Simulation summary

With B3PW91, we obtain for Pb2Cd4Se3Te3 (space group Cm) (at 1.5 GPa) a calculated Eg^dir of 2.029 eV.
In experiments on unstrained TiO2 (anatase, I41/amd), the smallest direct gap is 3.5 eV. Calculations on titanium dioxide-B ([100] axis strained uniaxially by -1%) with r2SCAN yield a calculated Eg^dir of 3.411 eV.
Calculations on Al₂CF₂ (space group R3̄m) with HSE06+D3(BJ) yield a calculated Eg^dir of 2.126 eV.
With LDA, we obtain for Ce₂HfO₆ (space group P3̄m1) (uniaxial [0001] strain of -3%, laterally clamped) a calculated Eg^dir of 1.850 eV.
With HSE06+D3(BJ), we obtain for C₂Br₃N (space group P2₁/c) (at a pressure of 1.5 GPa) a calculated Eg^dir of 4.508 eV.
With PBEsol, we obtain for Cd₃Mg₃Se₂Te₄ (space group Cm) a calculated Eg^dir of 1.259 eV.
With HSE06, we obtain for K3BiAs6Se12 (space group P-3) a calculated Eg^dir of 2.159 eV.
Calculations on In₇BiO₁₂ (space group P1) (lattice fixed to that of BiSb₇O₁₂) with DD-RSH-CAM yield a calculated Eg^dir of 2.480 eV.
Calculations on TiGeO4 (space group I41/amd) with HSE06 yield a calculated Eg^dir of 4.503 eV and a harmonic mean of the directional hole effective masses of 1.327 m₀.
Calculations on Hf₂TiSe₆ (space group R3̄) (lattice fixed to that of Hf₂ZrSe₆) with GW (G0W0@HSE06) yield a calculated Eg^dir of 1.841 eV.
Calculations on TaS₂ (tantalum disulfide) (space group P2₁/c) with HSE06 (remark: doubtful) yield a calculated Eg^dir of 0.961 eV.
With mBEEF, we obtain for HfSn₂Se₆ (space group R3̄) (-2% isotropic strain within the (0001) plane) a calculated Eg^dir of 1.031 eV.
With PBEsol0, we obtain for CTe₂ (carbon ditelluride) (space group Pbcn) a calculated Eg^dir of 2.083 eV.
In experiments on In0.4Ga0.6P (alloy, F-43m), the band gap is 1.85 eV (approximate; 30-35 nm film made by In ion implantation of GaP(111) and annealing). With GLLB-SC, we obtain for ordered In₀.₄Ga₀.₆P (space group Cm) a calculated Eg^dir of 2.052 eV.
Calculations on PF₃ (phosphorus trifluoride) (space group Ama2) ((100) plane strained biaxially by +1.5%, remaining dimensions unchanged) with HSE06+D3 yield a calculated Eg^dir of 7.525 eV, a harmonic mean of the directional hole effective masses of 4.809 m₀, a strain energy per atom of -0.621 meV/atom and an average in-plane stress (tensile positive) of 0.216 GPa.
Calculations on C12H8AgN5S3 (space group C2) with HSE06+D3(BJ) (remark: doubtful) yield a calculated Eg^dir of 0.921 eV.